HLE17 predicts that the (11-20) surface plane of Pd1 Pt1 in P-6m2, No. 187 (d_slab = 6.8 Å) (remark: doubtful) has an average DOS within approximately ±0.2 eV of the Fermi level of 1.801 states/eV per atom.

MACE-MPA-0 (machine-learned potential) predicts that the (11-20) surface of Mg4Pt2GaSi in P-6m2 (6.5 Å film) has a surface energy of 0.94 J/m^2.

r²SCAN+rVV10 gives an atomically thin sheet of Cd1 Cl2 S1 Sn1 in Cmcm, No. 63 (1-layer slab) an energy of cleavage of 0.39 J/m^2.

r²SCAN+rVV10 gives the (010) surface plane of Au1 Cd1 K1 S2 in P2/c, No. 13 (d_slab = 10.7 Å) a surface energy of 0.63 J/m^2.

PET-OMAD-S (machine-learned potential) gives a neutral Pd vacancy (next to 2 Au, 8 Pd and 2 Pt) in PtPd6Au in P4/mmm (32-atom cell, from the pure elements) a defect formation enthalpy ΔHf of 1.36 eV.

PBEsol predicts that a neutral Cd vacancy (VCd) (site 2 of 8) in ordered CdS0.125Se0.125Te0.75 in Cm, No. 8 (32-atom supercell, referenced to the pure elements) has a defect formation enthalpy ΔHf of 2.69 eV.

PBEsol predicts that Sr4Pd6Cu2SnSb7 in Cm (middle pair) has an average DOS within approximately ±0.4 eV of the Fermi level of 0.408 states/eV per atom.

HSE06 predicts that Mg incorporated on the Al sublattice (MgAl) in Al1 Nb1 O4 in P2/c, No. 13 (1 of 8 replaced) has a calculated ε(lowest unoccupied) − ε(highest occupied) of 0.000 eV.

PET-OMat-S (machine-learned potential) gives Ag1 Li3 Sc4 Se8 in I-4, No. 82 a modulus of rigidity (Hill average) of 25.29 GPa, a VRH Young's modulus of 65.71 GPa, a highest zone-center phonon frequency of the computed cell of 378.9 cm-1, a mixing energy relative to ScAgSe2 and ScLiSe2 in the P-421m structure of -0.421 meV atom⁻¹, a Poisson's ratio (Voigt–Reuss–Hill average) of 0.299 and a polycrystalline P-wave velocity of 4.405 km/s.

PBEsol predicts that Cr1 Rh2 Te4 in C2/m, No. 12 has a shortest interatomic distance d_min of 2.632 Å.

HSE06 gives Li incorporated on the Ge sublattice (LiGe) (site 1 of 2) in α-Ge3N4 (1 of 12 replaced) an energy of substitution of 5.41 eV.

HSE06 predicts that Au incorporated on the Pt sublattice (AuPt) in Ba1 N1 Pt1 in P4_2/mmc, No. 131 (1 of 8 replaced) has an energy of substitution of 1.47 eV.

r2SCAN predicts that Co incorporated on the Cu sublattice (CoCu) in Cu1 Mo1 Nb1 W1 in F-43m, No. 216 (1 of 8 replaced) has a lattice constant a of 6.280 Å, an average of the 8 shortest interatomic distances from the doping site of 2.690 Å and a ΔV/V (per-atom volumes) of -0.189 %.

HSE12s gives the (100) surface plane of Mg2 O3 Zn1 in P4/nmm, No. 129 (d_slab = 9.0 Å) (remark: doubtful: it includes the strain energy of another functional's geometry) a surface energy of 2.19 J/m^2.

PET-OMat-S (machine-learned potential) predicts that Pd8 Rh1 in I4/mmm, No. 139 has a formation energy per atom of 0.02 eV per atom.

r2SCAN gives Cd incorporated on the Zn sublattice (CdZn) (site 2 of 3) in Ag1 Al3 Y2 Zn4 in C222, No. 21 (1 of 12 replaced) (remark: doubtful) an average DOS within approximately ±0.4 eV of the Fermi level of 0.354 states/eV per atom.